Calculated properties

[hybrid DFT (HSE06)] K2CdThTe2S2 (space group P2/m) (remark: doubtful: it includes the strain energy of another functional's geometry): energy of mixing from K2CdThTe4 and K2CdThS4 in the P2/m structure = -12.69 meV/atom